{"formula": "K2PdCu2Cl8", "sg": "C2/m", "xc": "PET-OMat-S (machine-learned potential)", "softest optical mode frequency at q = 0 (negative if unstable) [cm-1]": -79.33}
{"formula": "HfTiP", "sg": "P-62m", "case": "uniaxial strain ∥ [11-20]: -1%", "xc": "PBEsol", "volume [Å³ per atom]": 15.6}
{"formula": "ZrSn5N8", "sg": "R-3m", "xc": "GLLB-SC", "remark": "doubtful", "reciprocal of the direction-averaged inverse hole effective mass [m₀]": 1.098}
{"formula": "AlTe", "sg": "Fm-3m", "xc": "BEEF-vdW", "calculated Eg [eV]": 0.00}
{"formula": "LiOsSb2O6", "sg": "R3", "xc": "PBEsol", "formation enthalpy [eV per atom]": -1.29}
{"formula": "NiAgRu6", "sg": "P2/m", "xc": "PBEsol", "volume [Å³ per atom]": 13.4}
{"formula": "CoRhPtNi", "sg": "Pmmm", "xc": "PBEsol", "theoretical density [g/cm³]": 13.66, "mean nearest-neighbor separation [Å]": 2.583, "a-axis length [Å]": 3.575, "b-axis length [Å]": 3.729, "unit-cell edge length c [Å]": 3.789, "⟨d⟩ from the Co site to its 12 NNs [Å]": 2.615}
{"formula": "Nb3Ru4In", "sg": "R-3m", "case": "+1.5% biaxial strain in the (0001) plane", "xc": "LDA", "electronic density of states near the Fermi level (within about 0.2 eV) [states/eV per atom]": 1.123}
{"formula": "Bi3TiAl2O9", "sg": "P-3m1", "xc": "r2SCAN", "formation enthalpy [eV per atom]": -2.21}
{"formula": "Sn3Si6C", "sg": "Imm2", "case": "+1% biaxial strain in the (001) plane, other dimensions held", "xc": "r2SCAN", "remark": "doubtful: the k-mesh, or the interpolation on it, may be too coarse", "electronic density of states near the Fermi level (within about 0.2 eV) [states/eV per atom]": 0.129}
{"formula": "Ba2SrRuS6", "sg": "I4/m", "xc": "PBEsol", "a-axis length [Å]": 6.475, "unit-cell edge length c [Å]": 11.48, "theoretical density [g/cm³]": 4.524, "mean nearest-neighbor separation [Å]": 2.534, "minimum first-shell distance around Sr [Å]": 2.800, "longest Sr–X distance (X = first-shell neighbor) [Å]": 3.182}
{"formula": "Rb4AuH3", "sg": "Fmmm", "xc": "SevenNet-0 (machine-learned potential)", "B0 [GPa]": 9}
{"formula": "Rb2AgLaCl6", "sg": "Fm-3m", "xc": "HSE06@PBE", "calculated direct band gap [eV]": 5.568}
{"formula": "GeIn4STe6", "sg": "P-3m1", "case": "using the GeBi4STe6 cell parameters", "xc": "r2SCAN+rVV10", "electronic density of states near the Fermi level (within about 0.4 eV) [states/eV per atom]": 0.251}
{"formula": "Sc2OS2", "sg": "P4/nmm", "xc": "rVV10", "formation enthalpy [eV per atom]": -2.54}
{"formula": "ordered Zr0.25Ti0.75N", "sg": "Cmmm", "xc": "LDA", "electronic density of states near the Fermi level (within about 0.2 eV) [states/eV per atom]": 0.407}
{"formula": "RbTlSc2Se4", "sg": "P-6m2", "case": "using the RbTlSc2S4 cell parameters", "xc": "PBEsol", "G_Hill [GPa]": 36.58, "E_Hill [GPa]": 94.68, "elastic stiffness c11 [GPa]": 107.9, "elastic stiffness c12 [GPa]": 52.54, "elastic stiffness c13 [GPa]": 59.19}
{"formula": "MnAu9Cu2", "sg": "P4/mmm", "case": "under 5 GPa", "xc": "r2SCAN", "a-axis length [Å]": 4.028, "unit-cell edge length c [Å]": 11.81, "theoretical density [g/cm³]": 16.94, "mean nearest-neighbor separation [Å]": 2.804, "minimum first-shell distance around Cu [Å]": 2.787, "longest Cu–X distance (X = first-shell neighbor) [Å]": 2.848}
{"formula": "Sn3CdO4", "sg": "R-3m", "xc": "SevenNet-0 (machine-learned potential)", "volume [Å³ per atom]": 15.8}
{"formula": "Nb3WC2N2", "sg": "P3m1", "xc": "r2SCAN", "remark": "doubtful: two programs disagree under PBEsol", "extinction coefficient at 589 nm": 1.815}
{"formula": "ordered Ba0.5Sr2.5Au2Zn2As4", "sg": "C2/m", "xc": "r2SCAN", "minimum first-shell distance around Au [Å]": 2.530, "longest Au–X distance (X = first-shell neighbor) [Å]": 2.578}
{"formula": "BaVSe2H", "sg": "P4/mmm", "xc": "AM05", "remark": "not the ground state", "net magnetic moment μ [μ_B/atom]": 0.00}
{"formula": "Sc5CuSe6S2", "sg": "R3m", "xc": "HSE06", "a-axis length [Å]": 7.747, "unit-cell edge length c [Å]": 19.05, "theoretical density [g/cm³]": 4.157, "mean nearest-neighbor separation [Å]": 2.509, "minimum first-shell distance around Sc [Å]": 2.458, "longest Sc–X distance (X = first-shell neighbor) [Å]": 2.749}
{"formula": "Zr3CoPd2Ge3", "sg": "Amm2", "xc": "MACE-MPA-0 (machine-learned potential)", "G_Hill [GPa]": 73.77, "E_Hill [GPa]": 190.3, "Poisson's ratio (Hill)": 0.290, "longitudinal wave velocity of the polycrystalline aggregate [km/s]": 5.447, "isotropic aggregate VS [km/s]": 2.962, "Debye temperature (elastic) [K]": 384.5}